DFT results

Within PBE, monoclinic GeSiN2O [Cm] (uniaxially strained by -0.5% along [100]) (remark: doubtful) is found to have a hole mass (harmonic mean over directions) of 2.857 m_e.

Ba3AsPO8 [R3m] (+3% uniaxial strain along [0001]) was studied in GLLB-SC (remark: doubtful), where its hole mass (harmonic mean over directions) equals 2.664 m_e.

CaCdS2O8 [Amm2] was studied in LDA (remark: doubtful), where its hole mass (harmonic mean over directions) equals 3.323 m_e.

half-Heusler BiCoZr (+1.5% isotropic strain within the (110) plane) was studied in LDA (remark: doubtful), where its hole mass (harmonic mean over directions) equals 0.418 m_e.

Within PBEsol, wurtzite AlN [P63mc] (+2% uniaxial strain along [11-20]) is found to have a hole mass (harmonic mean over directions) of 0.650 m_e, an energy relative to the unstrained cell of 3.918 meV/atom and a uniaxial stress, positive in tension of 6.024 GPa.

Within r²SCAN, orthorhombic ZnCd4Te5 [Imm2] is found to have a hole mass (harmonic mean over directions) of 0.214 m_e.

InGaAlP3 [Cm] (+0.75% biaxial strain in the (100) plane) was studied in PBE, where its hole mass (harmonic mean over directions) equals 0.227 m_e, its energy relative to the unstrained cell equals 1.138 meV/atom and its mean in-plane stress, positive in tension equals 1.124 GPa.

rhombohedral Cd7S4Se3 [R3m] was studied in PBEsol+D3(BJ), where its hole mass (harmonic mean over directions) equals 0.301 m_e.

Within PBE, GeSc2Se2Te2 [I-4m2] (+2.25% uniaxial strain along [100], other dimensions held) (remark: doubtful: the gap is so narrow that the bands may be inverted) is found to have a hole mass (harmonic mean over directions) of 0.435 m_e.

chalcopyrite InAgS2 [I-42d] (-2% isotropic strain within the (110) plane) was studied in r2SCAN+rVV10, where its hole mass (harmonic mean over directions) equals 0.359 m_e.

trigonal NiLiO6Cl [P312] was studied in PBE (remark: doubtful), where its hole mass (harmonic mean over directions) equals 4.180 m_e.

Ca2WMoO8 [C2] (-2.4% uniaxial strain along [010]) was studied in optB88-vdW, where its hole mass (harmonic mean over directions) equals 3.382 m_e.